Q: What does PET-OMat-S (machine-learned potential) give for MgAs4 (space group P21/c)?
A: The θD^el is 275.4 K.

Task: estimate the DFT (r2SCAN) result for Mg2Sb3As (space group Cm).
Answer: MgSb2–MgAs2 mixing energy (Cmce endmembers as reference) 8.182 meV atom⁻¹

Task: estimate the hybrid DFT (HSE06) result for monoclinic MgPb4S5 (magnesium lead sulfide) (space group C2/m, No. 12).
Answer: calculated largest gap near EF 0.781 eV and calculated electronic gap between occupied and empty levels 0.781 eV

Task: estimate the hybrid DFT (HSE06) result for a (110) slab of tetragonal In3Te (indium telluride) (space group P4/mmm, No. 123) (13.9 Å thin film).
Answer: work function Φ 4.05 eV

Task: estimate the DD-r²SCANH result for a neutral As vacancy (site 2 of 4) in Ga5AlAs4Sb2 (space group Pmm2) (24-atom cell) (remark: doubtful).
Answer: total spin magnetic moment of the cell 0.000 μ_B and maximum spin magnetic moment on a single atom 0.000 μ_B

Task: estimate the DFT (r2SCAN) result for a neutral phosphorus monovacancy (VP) in tetragonal Cu2Zr2Si2AsP (space group P4mm, No. 99) (32-atom supercell).
Answer: mean outward displacement of first-shell atoms from the defect site -0.110 angstrom and largest displacement magnitude among host-lattice atoms 0.114 angstrom

Task: estimate the DFT (PBEsol) result for monoclinic Cd2ZnMg3Se3Te3 (space group Cm, No. 8).
Answer: electron band mass 0.12 m_0

Q: What does DFT (PBEsol) give for a tin-on-gallium substitution (SnGa) (site 1 of 3) in orthorhombic Sr2Au3CuGa4 intermetallic (space group C222, No. 21) (sublattice concentration 1/12)?
A: The DOS near EF (about ±0.4 eV) is 0.428 states/eV per atom.

Task: estimate the DFT (r2SCAN) result for neutral hydrogen at an interstitial site (H_i) in rhombohedral GeCr2VSe6 (space group R3, No. 146) (40-atom supercell) (remark: doubtful: the result may have an error that comes from the set-up or the analysis).
Answer: maximum spin magnetic moment on a single atom 3.053 μ_B

Task: estimate the r²SCAN+D3(BJ) result for a phosphorus-on-sulfur substitution (PS) in monoclinic TiHfS2Se2 (space group C2/m, No. 12) (sublattice concentration 1/12).
Answer: substitution energy 2.59 eV

Q: What does DFT (r2SCAN) give for tetragonal Al4InPSb4 (space group I-4, No. 82)?
A: The electron band mass is 0.31 m_0.

Task: estimate the DFT (r2SCAN) result for monoclinic Zn4Cd3SSe6 (space group Cm, No. 8).
Answer: calculated largest gap near EF 1.384 eV and calculated electronic gap between occupied and empty levels 1.384 eV

Task: estimate the DFT (PBEsol) result for a (010) slab of monoclinic Pd5Te (palladium telluride) (space group C2/m, No. 12) (7.9 Å thin film).
Answer: E_surf 1.68 J/m²

Task: estimate the vdW-DF-C09 result for rhombohedral Ir4Rh intermetallic (space group R-3m, No. 166).
Answer: DOS near EF (about ±0.2 eV) 1.003 states/eV per atom

Task: estimate the DFT (PBEsol) result for trigonal RbK2Nb3O9 (rubidium potassium niobium oxide) (space group P3m1, No. 156).
Answer: modulus of rigidity (Hill average) 41.21 GPa, Young's modulus E in the Hill approximation 111.1 GPa, maximum zone-centre phonon frequency ω_max of the modelled cell 861.1 cm-1, KNbO3–RbNbO3 mixing energy (R3m endmembers as reference) 1.652 meV atom⁻¹, Poisson's ratio from the Hill-averaged bulk and shear moduli 0.348 and longitudinal wave velocity of the polycrystalline aggregate 5.960 km s⁻¹

Q: What does DFT (PBEsol) give for monoclinic Cd2MgZn3O6 (cadmium magnesium zinc oxide) (space group Cm, No. 8)?
A: The formation enthalpy is -1.52 eV atom⁻¹.

Q: What does HISS give for a neutral Zr-on-Rh antisite in ZrRhCuSi2 (space group I-4m2) (25-atom cell)?
A: The DOS near EF (about ±0.4 eV) is 0.328 states/eV per atom.

Task: estimate the DFT (r2SCAN) result for orthorhombic Al3Rh3Ir2CoTi3 (space group Imm2, No. 44).
Answer: bulk modulus K 223 GPa

Q: What does DFT (LDA) give for W substituting for Bi (3-fold site) in laitakarite (Bi4Se3) (space group R-3m) (1 in 16) (remark: doubtful: it includes the strain energy of another functional's geometry)?
A: The substitution energy is 4.29 eV.

Task: estimate the DFT (r2SCAN) result for tetragonal SrMg5Y4 intermetallic (space group P4/mmm, No. 123).
Answer: lattice parameter a 3.870 angstrom and unit cell dimension c 19.62 angstrom

Task: estimate the optPBE-vdW result for triclinic CuRb4Si2O7 (space group P-1, No. 2) (remark: doubtful).
Answer: calculated largest gap near EF 1.104 eV

Q: What does hybrid DFT (HSE06) give for the tetragonal CdSiN2(110) surface (space group I-42d, No. 122) (16.9 Å thin film)?
A: The ionisation energy is 6.21 eV.

Task: estimate the DFT (r2SCAN) result for triclinic ZrTi3Ta6Si8 (zirconium titanium tantalum silicide) (space group P1, No. 1).
Answer: cell volume per atom 15.8 A^3/atom

Q: What does LMBJ give for orthorhombic K7NaO4 (potassium sodium oxide) (space group Imm2, No. 44)?
A: The electron band mass is 0.65 m_0.